First-principles data

## monoclinic CrLaOSe$_2$ [C2/m, No. 12]
r2SCAN results
enthalpy of formation: -2.16 eV/atom

## LiGeTaO5 [Cc]
r2SCAN results
enthalpy of formation: -2.44 eV/atom

## orthorhombic AlGd$_2$Si$_2$ [Immm, No. 71]
r2SCAN results
enthalpy of formation: -0.72 eV/atom

## tetragonal CaCs$_2$H$_4$ [I4/mmm, No. 139]
r2SCAN results
enthalpy of formation: -0.45 eV/atom

## orthorhombic BrH$_3$Si [Cmc2$_1$, No. 36]
r2SCAN+rVV10 results
enthalpy of formation: -0.24 eV/atom

## CaZnSn [P63mc]
PBE results
enthalpy of formation: -0.52 eV/atom

## chalcopyrite As$_2$BeSi
PBE results
enthalpy of formation: -0.22 eV/atom

## rhombohedral Cl$_3$Cr [R$\bar{3}$, No. 148]
r2SCAN+U+rVV10 results
enthalpy of formation: -1.43 eV/atom
observed: Cl3Cr (monoclinic, C2/m): formation enthalpy -1.45 eV/atom

## cubic Be$_4$CuLi [F$\bar{4}$3m, No. 216]
r2SCAN results
enthalpy of formation: -0.07 eV/atom

## hexagonal HfS$_2$ [P6$_3$mc, No. 186]
r2SCAN+rVV10 results
enthalpy of formation: -1.80 eV/atom

## tetragonal As$_4$Mg [P4$_1$2$_1$2, No. 92]
r2SCAN+rVV10 results
enthalpy of formation: -0.30 eV/atom
observed: formation enthalpy -126 kJ/mol (298 K)

## LuO(OH) [Pnma]
r2SCANh results
enthalpy of formation: -2.86 eV/atom